strained cells' levels (r2SCAN, without spin-orbit coupling) predicts that MgHg₂CdSe₄ (I4̄2m) has a deformation potential constant E_1 for electrons of 3.8 eV.